First-principles data

Q: What does r2SCAN+rVV10 with HSE06 band edges give for orthorhombic YSi(010) deposited on cubic Ag3PO4(110) (remark: this method failed a lab check: a barrier's change between two metals on one substrate)?
A: The n-type SBH is 0.369 eV and the p-type SBH is 1.40 eV.

Q: What does r2SCAN+rVV10 with HSE06 band edges give for Fm-3m Au(111) on C2221 Y3TaO7(110) (remark: this method failed a lab check: a barrier's change between two metals on one substrate)?
A: The n-type SBH is 2.18 eV and the p-type SBH is 2.88 eV.

Task: estimate the r2SCAN result for La3Pb (Pm-3m).
Answer: shear modulus μ 23 GPa and Young's modulus E 58 GPa

Q: What does r2SCAN+rVV10 with HSE06 band edges give for monolayer Sb2Te3 on Pt3Sn(111) (remark: the sheet didn't stay whole; this method failed a lab check: a barrier's change between two contacts, against spectra)?
A: The n-type SBH is 0.207 eV and the p-type SBH is 0.527 eV.

Task: estimate the r2SCAN+rVV10 result for antiperovskite Ti3InN(111) grown on orthorhombic Pt2Ge3(100).
Answer: work of separation per unit area 3.48 J/m², shortest nearest-neighbour distance across the interface 2.58 Å and contact potential difference -0.124 eV

Q: What does r2SCAN+rVV10 with HSE06 band edges give for tetragonal KrF2(112) deposited on rhombohedral KNdS2(10-14), fit 2 (remark: 4f levels left out)?
A: The hole barrier from KrF2 into KNdS2 is -1.09 eV and the electron barrier from KNdS2 into KrF2 is 0.480 eV.

Task: estimate the HSE06+SOC result for In0.125Ga0.875N/Al0.3125Ga0.6875N on GaN(0001) (remark: this method failed a lab check: barrier for holes).
Answer: hole barrier from In0.125Ga0.875N into Al0.3125Ga0.6875N 0.370 eV

Q: What does r2SCAN+rVV10 give for tetragonal Hf2Si(101) grown on cubic ZnSe(110) (remark: this method failed a lab check: work of separation)?
A: The work of separation per unit area is 1.59 J/m².